DFT (r2SCAN) run on MoSn3S8 in R-3m, Al_Sn center, on 1 of 6 sublattice sites (remark: doubtful) finished: DOS within ~0.4 eV of EF = 0.398 states/eV per atom